Calculated properties

Formula, Symmetry, Functional, Thin-film extinction coefficient (k) at λ = 365 nm, n_film(365 nm)
H1 Hf1 Ir3, #221, "r2SCAN, with independent particles", 3.22, 4.33
S4 Sc4 Se1, #12, "r2SCAN, with independent particles", 0.83, 2.93
Ge1 Hf1 Ni1, #216, "r2SCAN with the gap of HSE06, with independent particles", 1.97, 4.21
Ca2 Co1 O6 V1, #14, "r2SCAN+U with the gap of HSE06, with independent particles", 1.07, 3.71
Si10 Ta2 W3, #139, "r2SCAN, with independent particles", 2.43, 4.08
Hf2 Ir1 Os3 Zn2, #224, "r2SCAN, with independent particles", 2.37, 3.62
La1 Pb2 S1 Se4 Sn1 Tl1, #186, "r2SCAN with the gap of HSE06, with independent particles", 2.82, 3.85
In2 O1 Sc6, #225, "r2SCAN, with independent particles", 1.80, 2.08
RhIrSb2Se2, P21, "r2SCAN with the gap of HSE06, with independent particles", 2.58, 3.90
Pt3Ga3Si4, Im-3m, "r2SCAN, with independent particles", 3.32, 3.61
Ge3 Si4 Sr1, #166, "r2SCAN, with independent particles", 2.35, 4.34
Nb1 Re2 Ti1, #225, "r2SCAN, with independent particles", 2.94, 4.18